Relaxed structures from a DFT study of Rh(cyclo[C(CH2)CHCHCHCH])(chd) adsorbed on Rh(100)

They can include metastable forms and reference structures, such as a clean host or a free molecule. Learned potentials proposed many of the starting structures, and made any amorphous part.

A slab (C12H14Rh126), relaxed in rev-vdW-DF2 with the first 75 atoms held:
152
Lattice="13.4753 0 0 0 13.4753 0 0 0 25" pbc="T T F"
Rh 0 0 6
Rh 2.695 0 6
Rh 5.39 0 6
Rh 8.085 0 6
Rh 10.78 0 6
Rh 0 2.695 6
Rh 2.695 2.695 6
Rh 5.39 2.695 6
Rh 8.085 2.695 6
Rh 10.78 2.695 6
Rh 0 5.39 6
Rh 2.695 5.39 6
Rh 5.39 5.39 6
Rh 8.085 5.39 6
Rh 10.78 5.39 6
Rh 0 8.085 6
Rh 2.695 8.085 6
Rh 5.39 8.085 6
Rh 8.085 8.085 6
Rh 10.78 8.085 6
Rh 0 10.78 6
Rh 2.695 10.78 6
Rh 5.39 10.78 6
Rh 8.085 10.78 6
Rh 10.78 10.78 6
Rh 1.348 1.348 7.906
Rh 4.043 1.348 7.906
Rh 6.738 1.348 7.906
Rh 9.433 1.348 7.906
Rh 12.128 1.348 7.906
Rh 1.348 4.043 7.906
Rh 4.043 4.043 7.906
Rh 6.738 4.043 7.906
Rh 9.433 4.043 7.906
Rh 12.128 4.043 7.906
Rh 1.348 6.738 7.906
Rh 4.043 6.738 7.906
Rh 6.738 6.738 7.906
Rh 9.433 6.738 7.906
Rh 12.128 6.738 7.906
Rh 1.348 9.433 7.906
Rh 4.043 9.433 7.906
Rh 6.738 9.433 7.906
Rh 9.433 9.433 7.906
Rh 12.128 9.433 7.906
Rh 1.348 12.128 7.906
Rh 4.043 12.128 7.906
Rh 6.738 12.128 7.906
Rh 9.433 12.128 7.906
Rh 12.128 12.128 7.906
Rh 0 0 9.811
Rh 2.695 0 9.811
Rh 5.39 0 9.811
Rh 8.085 0 9.811
Rh 10.78 0 9.811
Rh 0 2.695 9.811
Rh 2.695 2.695 9.811
Rh 5.39 2.695 9.811
Rh 8.085 2.695 9.811
Rh 10.78 2.695 9.811
Rh 0 5.39 9.811
Rh 2.695 5.39 9.811
Rh 5.39 5.39 9.811
Rh 8.085 5.39 9.811
Rh 10.78 5.39 9.811
Rh 0 8.085 9.811
Rh 2.695 8.085 9.811
Rh 5.39 8.085 9.811
Rh 8.085 8.085 9.811
Rh 10.78 8.085 9.811
Rh 0 10.78 9.811
Rh 2.695 10.78 9.811
Rh 5.39 10.78 9.811
Rh 8.085 10.78 9.811
Rh 10.78 10.78 9.811
Rh 1.352 1.342 11.721
Rh 4.066 1.336 11.741
Rh 12.126 1.345 11.723
Rh 9.437 1.353 11.729
Rh 1.344 4.031 11.716
Rh 4.04 4.036 11.724
Rh 6.738 4.045 11.723
Rh 9.433 4.05 11.718
Rh 12.127 4.041 11.718
Rh 1.345 6.737 11.741
Rh 4.034 6.74 11.738
Rh 6.728 6.747 11.729
Rh 9.427 6.745 11.724
Rh 12.119 6.737 11.73
Rh 1.348 9.421 11.742
Rh 4.032 9.42 11.743
Rh 6.73 9.437 11.735
Rh 9.425 9.441 11.739
Rh 12.125 9.425 11.739
Rh 1.357 12.114 11.733
Rh 4.05 12.132 11.731
Rh 9.433 12.134 11.741
Rh 12.134 12.12 11.731
Rh 6.751 12.153 11.721
Rh 6.753 1.344 11.753
Rh 5.391 2.723 13.549
Rh 8.095 2.733 13.542
Rh 10.786 2.708 13.549
Rh 2.695 5.341 13.536
Rh 13.45 5.364 13.535
Rh 2.671 13.473 13.545
Rh 0.006 0.009 13.553
Rh 10.821 0.006 13.554
Rh 0.002 2.688 13.551
Rh 2.696 2.676 13.553
Rh 5.396 5.395 13.551
Rh 8.085 5.401 13.556
Rh 10.769 5.395 13.552
Rh 5.406 8.062 13.591
Rh 8.08 8.079 13.557
Rh 10.758 8.086 13.557
Rh 13.469 8.078 13.624
Rh 2.692 10.793 13.57
Rh 5.418 10.805 13.595
Rh 8.05 10.8 13.622
Rh 10.779 10.772 13.553
Rh 13.468 10.792 13.569
Rh 5.355 0.03 13.693
Rh 8.145 0.034 13.673
Rh 2.64 7.995 13.701
Rh 4.008 9.48 15.335
H 0.929 10.229 15.463
H 1.775 6.266 15.611
C 1.875 7.366 15.635
C 5.787 11.251 15.618
C 7.283 11.364 15.56
C 7.578 12.819 15.64
C 6.313 0.081 15.713
C 0.599 8.088 15.685
C 5.238 12.62 15.714
C 8.865 13.429 15.726
H 9.729 12.784 15.918
H 13.23 7.471 16.036
H 8.941 0.965 16.132
H 6.257 1.107 16.079
H 4.238 12.817 16.102
H 7.882 10.673 16.169
C 0.632 9.492 16.266
C 3.044 7.843 16.375
H 5.397 10.502 16.373
H 3.846 7.114 16.528
H 13.102 9.788 16.597
C 2.985 9.017 17.168
C 1.653 9.689 17.404
H 1.779 10.768 17.592
H 3.702 9.107 17.993
H 1.24 9.264 18.342

A slab (C12H14Rh126), relaxed in rev-vdW-DF2 with the first 75 atoms held:
152
Lattice="13.4753 0 0 0 13.4753 0 0 0 25" pbc="T T F"
Rh 0 0 6
Rh 2.695 0 6
Rh 5.39 0 6
Rh 8.085 0 6
Rh 10.78 0 6
Rh 0 2.695 6
Rh 2.695 2.695 6
Rh 5.39 2.695 6
Rh 8.085 2.695 6
Rh 10.78 2.695 6
Rh 0 5.39 6
Rh 2.695 5.39 6
Rh 5.39 5.39 6
Rh 8.085 5.39 6
Rh 10.78 5.39 6
Rh 0 8.085 6
Rh 2.695 8.085 6
Rh 5.39 8.085 6
Rh 8.085 8.085 6
Rh 10.78 8.085 6
Rh 0 10.78 6
Rh 2.695 10.78 6
Rh 5.39 10.78 6
Rh 8.085 10.78 6
Rh 10.78 10.78 6
Rh 1.348 1.348 7.906
Rh 4.043 1.348 7.906
Rh 6.738 1.348 7.906
Rh 9.433 1.348 7.906
Rh 12.128 1.348 7.906
Rh 1.348 4.043 7.906
Rh 4.043 4.043 7.906
Rh 6.738 4.043 7.906
Rh 9.433 4.043 7.906
Rh 12.128 4.043 7.906
Rh 1.348 6.738 7.906
Rh 4.043 6.738 7.906
Rh 6.738 6.738 7.906
Rh 9.433 6.738 7.906
Rh 12.128 6.738 7.906
Rh 1.348 9.433 7.906
Rh 4.043 9.433 7.906
Rh 6.738 9.433 7.906
Rh 9.433 9.433 7.906
Rh 12.128 9.433 7.906
Rh 1.348 12.128 7.906
Rh 4.043 12.128 7.906
Rh 6.738 12.128 7.906
Rh 9.433 12.128 7.906
Rh 12.128 12.128 7.906
Rh 0 0 9.811
Rh 2.695 0 9.811
Rh 5.39 0 9.811
Rh 8.085 0 9.811
Rh 10.78 0 9.811
Rh 0 2.695 9.811
Rh 2.695 2.695 9.811
Rh 5.39 2.695 9.811
Rh 8.085 2.695 9.811
Rh 10.78 2.695 9.811
Rh 0 5.39 9.811
Rh 2.695 5.39 9.811
Rh 5.39 5.39 9.811
Rh 8.085 5.39 9.811
Rh 10.78 5.39 9.811
Rh 0 8.085 9.811
Rh 2.695 8.085 9.811
Rh 5.39 8.085 9.811
Rh 8.085 8.085 9.811
Rh 10.78 8.085 9.811
Rh 0 10.78 9.811
Rh 2.695 10.78 9.811
Rh 5.39 10.78 9.811
Rh 8.085 10.78 9.811
Rh 10.78 10.78 9.811
Rh 1.345 1.341 11.728
Rh 4.041 1.34 11.716
Rh 6.745 1.341 11.72
Rh 12.128 1.347 11.745
Rh 9.448 1.358 11.749
Rh 1.349 4.037 11.728
Rh 4.045 4.047 11.725
Rh 12.114 4.039 11.726
Rh 1.346 6.74 11.732
Rh 4.041 6.74 11.732
Rh 6.749 6.74 11.75
Rh 12.112 6.734 11.749
Rh 1.346 9.432 11.726
Rh 4.041 9.432 11.727
Rh 9.437 9.43 11.721
Rh 12.135 9.438 11.714
Rh 6.725 9.45 11.705
Rh 1.351 12.126 11.724
Rh 4.04 12.126 11.728
Rh 6.737 12.133 11.722
Rh 9.435 12.13 11.724
Rh 12.128 12.128 11.723
Rh 6.756 4.053 11.754
Rh 9.434 4.053 11.771
Rh 9.421 6.722 11.758
Rh 2.716 2.694 13.538
Rh 5.372 2.667 13.53
Rh 2.697 5.393 13.55
Rh 5.384 8.11 13.548
Rh 13.469 8.103 13.549
Rh 8.08 10.785 13.544
Rh 0.007 13.445 13.549
Rh 2.697 0 13.555
Rh 0.035 2.688 13.594
Rh 8.077 2.66 13.55
Rh 0.008 5.373 13.584
Rh 5.382 5.392 13.603
Rh 2.685 8.087 13.554
Rh 10.77 8.099 13.588
Rh 8.082 8.152 13.558
Rh 2.693 10.777 13.556
Rh 5.391 10.786 13.552
Rh 10.782 10.77 13.552
Rh 13.473 10.777 13.555
Rh 10.779 13.444 13.553
Rh 5.392 13.473 13.552
Rh 8.085 13.462 13.557
Rh 10.782 2.679 13.671
Rh 10.835 5.369 13.668
Rh 7.992 5.325 13.75
Rh 9.35 6.799 15.359
C 13.334 3.331 15.611
C 13.063 4.782 15.577
H 6.47 7.909 15.564
C 12.057 2.636 15.666
H 7.305 3.64 15.698
C 10.993 3.606 15.679
C 7.149 4.733 15.704
C 11.591 4.961 15.686
C 5.733 5.142 15.676
H 5.046 4.289 15.82
H 11.951 1.609 16.013
H 0.755 2.931 16.093
H 10.018 3.406 16.125
H 0.239 5.468 16.134
H 4.405 6.757 16.27
C 11.014 6.102 16.423
H 11.723 6.94 16.504
C 8.074 5.473 16.562
C 5.378 6.326 16.56
C 6.459 7.41 16.573
C 7.811 6.821 16.901
H 8.785 4.884 17.146
H 6.209 8.213 17.282
H 10.615 5.825 17.413
H 5.26 5.936 17.593
H 8.346 7.257 17.753

A slab (C12H14Rh126), relaxed in rev-vdW-DF2 with the first 75 atoms held:
152
Lattice="13.4753 0 0 0 13.4753 0 0 0 25" pbc="T T F"
Rh 0 0 6
Rh 2.695 0 6
Rh 5.39 0 6
Rh 8.085 0 6
Rh 10.78 0 6
Rh 0 2.695 6
Rh 2.695 2.695 6
Rh 5.39 2.695 6
Rh 8.085 2.695 6
Rh 10.78 2.695 6
Rh 0 5.39 6
Rh 2.695 5.39 6
Rh 5.39 5.39 6
Rh 8.085 5.39 6
Rh 10.78 5.39 6
Rh 0 8.085 6
Rh 2.695 8.085 6
Rh 5.39 8.085 6
Rh 8.085 8.085 6
Rh 10.78 8.085 6
Rh 0 10.78 6
Rh 2.695 10.78 6
Rh 5.39 10.78 6
Rh 8.085 10.78 6
Rh 10.78 10.78 6
Rh 1.348 1.348 7.906
Rh 4.043 1.348 7.906
Rh 6.738 1.348 7.906
Rh 9.433 1.348 7.906
Rh 12.128 1.348 7.906
Rh 1.348 4.043 7.906
Rh 4.043 4.043 7.906
Rh 6.738 4.043 7.906
Rh 9.433 4.043 7.906
Rh 12.128 4.043 7.906
Rh 1.348 6.738 7.906
Rh 4.043 6.738 7.906
Rh 6.738 6.738 7.906
Rh 9.433 6.738 7.906
Rh 12.128 6.738 7.906
Rh 1.348 9.433 7.906
Rh 4.043 9.433 7.906
Rh 6.738 9.433 7.906
Rh 9.433 9.433 7.906
Rh 12.128 9.433 7.906
Rh 1.348 12.128 7.906
Rh 4.043 12.128 7.906
Rh 6.738 12.128 7.906
Rh 9.433 12.128 7.906
Rh 12.128 12.128 7.906
Rh 0 0 9.811
Rh 2.695 0 9.811
Rh 5.39 0 9.811
Rh 8.085 0 9.811
Rh 10.78 0 9.811
Rh 0 2.695 9.811
Rh 2.695 2.695 9.811
Rh 5.39 2.695 9.811
Rh 8.085 2.695 9.811
Rh 10.78 2.695 9.811
Rh 0 5.39 9.811
Rh 2.695 5.39 9.811
Rh 5.39 5.39 9.811
Rh 8.085 5.39 9.811
Rh 10.78 5.39 9.811
Rh 0 8.085 9.811
Rh 2.695 8.085 9.811
Rh 5.39 8.085 9.811
Rh 8.085 8.085 9.811
Rh 10.78 8.085 9.811
Rh 0 10.78 9.811
Rh 2.695 10.78 9.811
Rh 5.39 10.78 9.811
Rh 8.085 10.78 9.811
Rh 10.78 10.78 9.811
Rh 1.346 1.35 11.719
Rh 6.741 1.347 11.727
Rh 9.432 1.348 11.726
Rh 12.128 1.341 11.724
Rh 4.049 1.36 11.718
Rh 1.34 4.037 11.732
Rh 4.042 4.049 11.725
Rh 6.739 4.042 11.723
Rh 12.125 4.037 11.742
Rh 9.441 4.051 11.742
Rh 1.33 6.731 11.736
Rh 4.036 6.749 11.746
Rh 6.724 6.744 11.739
Rh 9.423 6.737 11.74
Rh 12.12 6.729 11.717
Rh 1.341 9.434 11.745
Rh 4.04 9.439 11.721
Rh 6.739 9.44 11.73
Rh 9.429 9.433 11.732
Rh 1.356 12.123 11.736
Rh 4.058 12.145 11.705
Rh 6.738 12.131 11.739
Rh 9.435 12.126 11.728
Rh 12.14 12.114 11.74
Rh 12.134 9.422 11.757
Rh 2.708 0.037 13.539
Rh 10.78 2.663 13.547
Rh 2.7 5.38 13.545
Rh 8.051 5.391 13.546
Rh 5.39 0.018 13.553
Rh 8.088 -0.001 13.556
Rh 0.007 2.667 13.552
Rh 2.695 2.7 13.553
Rh 5.39 2.701 13.556
Rh 8.083 2.695 13.556
Rh 5.385 5.38 13.561
Rh 13.463 5.385 13.607
Rh 2.688 8.053 13.559
Rh 5.37 8.107 13.631
Rh 8.064 8.093 13.551
Rh 10.769 8.075 13.598
Rh 0.014 10.79 13.614
Rh 5.356 10.765 13.598
Rh 8.095 10.785 13.555
Rh 10.778 10.791 13.558
Rh 2.731 10.886 13.593
Rh 0.004 13.472 13.558
Rh 10.782 13.468 13.558
Rh 10.745 5.36 13.659
Rh 13.402 8.031 13.705
Rh 1.483 9.356 15.28
C 13.008 5.955 15.615
C 11.281 7.621 15.61
C 4.744 10.118 15.583
C 11.702 5.293 15.676
C 10.668 6.29 15.673
C 12.756 7.423 15.698
C 5.182 8.723 15.688
H 3.554 7.252 15.764
H 5.488 10.878 15.907
H 11.577 4.275 16.045
H 9.657 6.128 16.049
H 6.24 8.646 15.979
C 3.37 10.482 16.011
H 3.163 11.559 16.048
H 0.39 5.538 16.158
H 10.832 8.462 16.153
C 4.274 7.751 16.445
C 0.133 8.294 16.515
H 4.885 6.941 16.875
H 13.059 9.114 17.006
C 2.706 9.66 16.99
H 0.763 7.739 17.224
C 3.461 8.469 17.53
H 2.063 10.18 17.713
H 2.779 7.756 18.022
H 4.144 8.835 18.323

A slab (C12H14Rh126), relaxed in rev-vdW-DF2 with the first 75 atoms held:
152
Lattice="13.4753 0 0 0 13.4753 0 0 0 25" pbc="T T F"
Rh 0 0 6
Rh 2.695 0 6
Rh 5.39 0 6
Rh 8.085 0 6
Rh 10.78 0 6
Rh 0 2.695 6
Rh 2.695 2.695 6
Rh 5.39 2.695 6
Rh 8.085 2.695 6
Rh 10.78 2.695 6
Rh 0 5.39 6
Rh 2.695 5.39 6
Rh 5.39 5.39 6
Rh 8.085 5.39 6
Rh 10.78 5.39 6
Rh 0 8.085 6
Rh 2.695 8.085 6
Rh 5.39 8.085 6
Rh 8.085 8.085 6
Rh 10.78 8.085 6
Rh 0 10.78 6
Rh 2.695 10.78 6
Rh 5.39 10.78 6
Rh 8.085 10.78 6
Rh 10.78 10.78 6
Rh 1.348 1.348 7.906
Rh 4.043 1.348 7.906
Rh 6.738 1.348 7.906
Rh 9.433 1.348 7.906
Rh 12.128 1.348 7.906
Rh 1.348 4.043 7.906
Rh 4.043 4.043 7.906
Rh 6.738 4.043 7.906
Rh 9.433 4.043 7.906
Rh 12.128 4.043 7.906
Rh 1.348 6.738 7.906
Rh 4.043 6.738 7.906
Rh 6.738 6.738 7.906
Rh 9.433 6.738 7.906
Rh 12.128 6.738 7.906
Rh 1.348 9.433 7.906
Rh 4.043 9.433 7.906
Rh 6.738 9.433 7.906
Rh 9.433 9.433 7.906
Rh 12.128 9.433 7.906
Rh 1.348 12.128 7.906
Rh 4.043 12.128 7.906
Rh 6.738 12.128 7.906
Rh 9.433 12.128 7.906
Rh 12.128 12.128 7.906
Rh 0 0 9.811
Rh 2.695 0 9.811
Rh 5.39 0 9.811
Rh 8.085 0 9.811
Rh 10.78 0 9.811
Rh 0 2.695 9.811
Rh 2.695 2.695 9.811
Rh 5.39 2.695 9.811
Rh 8.085 2.695 9.811
Rh 10.78 2.695 9.811
Rh 0 5.39 9.811
Rh 2.695 5.39 9.811
Rh 5.39 5.39 9.811
Rh 8.085 5.39 9.811
Rh 10.78 5.39 9.811
Rh 0 8.085 9.811
Rh 2.695 8.085 9.811
Rh 5.39 8.085 9.811
Rh 8.085 8.085 9.811
Rh 10.78 8.085 9.811
Rh 0 10.78 9.811
Rh 2.695 10.78 9.811
Rh 5.39 10.78 9.811
Rh 8.085 10.78 9.811
Rh 10.78 10.78 9.811
Rh 4.037 1.346 11.737
Rh 6.737 1.334 11.745
Rh 9.434 1.346 11.746
Rh 1.336 1.368 11.741
Rh 4.052 4.037 11.722
Rh 6.756 4.027 11.733
Rh 9.452 4.037 11.739
Rh 1.35 4.051 11.739
Rh 12.152 4.054 11.706
Rh 1.355 6.744 11.722
Rh 4.049 6.741 11.717
Rh 6.748 6.728 11.721
Rh 9.446 6.729 11.739
Rh 12.127 6.749 11.729
Rh 1.352 9.436 11.715
Rh 4.052 9.441 11.739
Rh 6.735 9.421 11.737
Rh 9.429 9.424 11.736
Rh 12.12 9.442 11.723
Rh 1.339 12.136 11.717
Rh 4.034 12.125 11.734
Rh 6.729 12.119 11.717
Rh 9.416 12.122 11.739
Rh 12.108 12.145 11.735
Rh 12.127 1.364 11.754
Rh 2.662 0.008 13.549
Rh 2.728 5.398 13.543
Rh 5.393 8.047 13.545
Rh 0.004 8.125 13.537
Rh 2.657 10.783 13.543
Rh 13.467 13.458 13.547
Rh 10.775 0.004 13.596
Rh 2.727 2.703 13.552
Rh 5.406 2.702 13.554
Rh 8.095 2.715 13.596
Rh 10.849 2.782 13.636
Rh 0.033 5.411 13.551
Rh 5.402 5.381 13.555
Rh 8.087 5.379 13.556
Rh 10.832 5.39 13.645
Rh 8.096 8.048 13.552
Rh 2.698 8.086 13.553
Rh 10.786 8.098 13.557
Rh 8.065 10.756 13.6
Rh 10.786 10.788 13.556
Rh 13.467 10.788 13.553
Rh 5.367 13.454 13.598
Rh 0.069 2.711 13.722
Rh 5.348 10.74 13.659
Rh 7.981 13.363 13.682
Rh 9.33 1.282 15.23
H 13.192 6.129 15.245
C 7.588 11.279 15.613
C 5.884 12.973 15.611
C 12.428 2.498 15.691
C 11.248 3.354 15.663
C 11.382 4.823 15.657
C 6.27 10.639 15.677
C 5.252 11.651 15.677
C 7.357 12.751 15.7
H 12.267 1.432 15.869
C 0.257 3.046 15.854
C 12.742 5.402 16.037
H 6.13 9.622 16.044
H 4.236 11.505 16.045
H 5.45 0.345 16.156
H 1.04 2.348 16.171
H 10.366 2.986 16.238
H 10.539 5.327 16.153
H 8.438 10.85 16.157
H 1.345 4.858 16.344
C 8.213 0.143 16.522
C 0.348 4.414 16.492
H 12.587 6.174 16.812
H 7.661 0.881 17.128
H 8.969 13.076 17.115
H 0.241 4.247 17.584

A slab (C12H14Rh126), relaxed in rev-vdW-DF2 with the first 75 atoms held:
152
Lattice="13.4753 0 0 0 13.4753 0 0 0 25" pbc="T T F"
Rh 0 0 6
Rh 2.695 0 6
Rh 5.39 0 6
Rh 8.085 0 6
Rh 10.78 0 6
Rh 0 2.695 6
Rh 2.695 2.695 6
Rh 5.39 2.695 6
Rh 8.085 2.695 6
Rh 10.78 2.695 6
Rh 0 5.39 6
Rh 2.695 5.39 6
Rh 5.39 5.39 6
Rh 8.085 5.39 6
Rh 10.78 5.39 6
Rh 0 8.085 6
Rh 2.695 8.085 6
Rh 5.39 8.085 6
Rh 8.085 8.085 6
Rh 10.78 8.085 6
Rh 0 10.78 6
Rh 2.695 10.78 6
Rh 5.39 10.78 6
Rh 8.085 10.78 6
Rh 10.78 10.78 6
Rh 1.348 1.348 7.906
Rh 4.043 1.348 7.906
Rh 6.738 1.348 7.906
Rh 9.433 1.348 7.906
Rh 12.128 1.348 7.906
Rh 1.348 4.043 7.906
Rh 4.043 4.043 7.906
Rh 6.738 4.043 7.906
Rh 9.433 4.043 7.906
Rh 12.128 4.043 7.906
Rh 1.348 6.738 7.906
Rh 4.043 6.738 7.906
Rh 6.738 6.738 7.906
Rh 9.433 6.738 7.906
Rh 12.128 6.738 7.906
Rh 1.348 9.433 7.906
Rh 4.043 9.433 7.906
Rh 6.738 9.433 7.906
Rh 9.433 9.433 7.906
Rh 12.128 9.433 7.906
Rh 1.348 12.128 7.906
Rh 4.043 12.128 7.906
Rh 6.738 12.128 7.906
Rh 9.433 12.128 7.906
Rh 12.128 12.128 7.906
Rh 0 0 9.811
Rh 2.695 0 9.811
Rh 5.39 0 9.811
Rh 8.085 0 9.811
Rh 10.78 0 9.811
Rh 0 2.695 9.811
Rh 2.695 2.695 9.811
Rh 5.39 2.695 9.811
Rh 8.085 2.695 9.811
Rh 10.78 2.695 9.811
Rh 0 5.39 9.811
Rh 2.695 5.39 9.811
Rh 5.39 5.39 9.811
Rh 8.085 5.39 9.811
Rh 10.78 5.39 9.811
Rh 0 8.085 9.811
Rh 2.695 8.085 9.811
Rh 5.39 8.085 9.811
Rh 8.085 8.085 9.811
Rh 10.78 8.085 9.811
Rh 0 10.78 9.811
Rh 2.695 10.78 9.811
Rh 5.39 10.78 9.811
Rh 8.085 10.78 9.811
Rh 10.78 10.78 9.811
Rh 1.357 1.34 11.742
Rh 12.13 1.341 11.724
Rh 6.731 1.364 11.742
Rh 9.435 1.351 11.733
Rh 1.364 4.031 11.735
Rh 9.444 4.047 11.735
Rh 12.136 4.041 11.72
Rh 6.754 4.061 11.702
Rh 1.354 6.73 11.727
Rh 4.045 6.738 11.738
Rh 6.736 6.747 11.74
Rh 9.425 6.733 11.741
Rh 12.126 6.735 11.721
Rh 1.347 9.42 11.731
Rh 4.033 9.434 11.735
Rh 6.73 9.444 11.724
Rh 9.427 9.431 11.723
Rh 12.119 9.426 11.719
Rh 1.33 12.113 11.713
Rh 4.032 12.134 11.745
Rh 6.718 12.148 11.741
Rh 9.418 12.131 11.726
Rh 12.108 12.121 11.718
Rh 4.036 1.347 11.76
Rh 4.059 4.034 11.759
Rh 13.422 0 13.546
Rh 10.813 2.688 13.549
Rh 10.816 5.389 13.544
Rh 8.082 8.122 13.546
Rh 13.473 8.068 13.55
Rh 13.436 10.745 13.527
Rh 5.385 0.001 13.595
Rh 0.011 2.702 13.554
Rh 2.69 2.686 13.613
Rh 8.102 2.716 13.586
Rh 0.009 5.387 13.556
Rh 2.689 5.383 13.56
Rh 5.406 5.399 13.605
Rh 8.124 5.424 13.65
Rh 2.693 8.07 13.56
Rh 5.382 8.114 13.552
Rh 10.78 8.086 13.554
Rh 2.663 10.778 13.62
Rh 5.392 10.787 13.56
Rh 8.078 10.788 13.558
Rh 10.76 10.779 13.552
Rh 8.076 13.471 13.553
Rh 10.76 13.471 13.554
Rh 5.466 2.766 13.682
Rh 2.591 13.393 13.661
Rh 4.142 1.315 15.336
H 0.748 12.938 15.549
C 7.65 3.214 15.597
C 5.855 4.807 15.613
C 2.206 11.319 15.634
C 1.847 12.751 15.578
C 6.169 3.353 15.696
C 8.209 4.571 15.666
C 7.132 5.521 15.668
H 1.31 10.677 15.744
H 4.994 11.962 15.802
H 7.216 6.548 16.023
H 8.133 2.395 16.145
H 9.209 4.772 16.054
H 4.979 5.189 16.151
C 2.572 0.232 16.411
H 3.714 9.962 16.415
C 5.402 2.438 16.545
C 3.286 10.951 16.642
C 4.4 11.999 16.746
H 1.991 1.075 16.805
C 3.83 13.383 16.977
H 6.027 1.731 17.11
H 4.66 2.941 17.19
H 2.787 10.861 17.63
H 5.103 11.738 17.552
H 4.13 0.424 17.893
